Simulation summary

According to PET-OMat-S+D3(BJ) (machine-learned potential), InTlCl₆ (#5) (-2.4% biaxial strain in the (001) plane) has a strain-induced change in total energy of 5.103 meV atom⁻¹ and an avg. in-plane stress (+ = tension) of -1.269 GPa. In the lab, Al2Se3 (defect wurtzite, P63mc) shows a band gap of 3.1 eV (300 K). At the HSE06 level, aluminum selenide (#33) shows a calculated VBM–CBM gap of 1.9 eV. At the PBEsol level, Ce₃GeN (#221) shows a ΔH_f of -0.9 eV atom⁻¹. At the r2SCAN level, Li2MgNi3H9 (P-3m1) (-3% biaxial strain in the (0001) plane) shows a unit-cell parameter a of 4.456 Å, a c lattice constant of 5.765 Å, a density ρ of 3.742 g/cm³, a ⟨d_NN⟩ of 1.726 Å, a shortest Li–neighbor distance in the first coordination shell of 2.209 Å and a maximum first-shell Li–neighbour separation r_max of 2.410 Å. At the evGW0@PBEsol level, ZrPb₂O₄ (#139) (at 12 GPa) shows a calculated VBM–CBM gap of 2.3 eV. At the DSH level, Al₂Cd₂SiGeO₈F₂ (#5) (-2.4% uniaxial strain along [010], other dimensions held) shows a calculated direct gap E_g,dir of 6.464 eV. At the PBEsol level, HgMoF6 (P63/mmc) shows a calculated direct gap E_g,dir of 0.769 eV. At the PBEsol level, AlPt₈ (#139) (-1% uniaxial strain along [001]) shows a calculated VBM–CBM gap of 0.0 eV.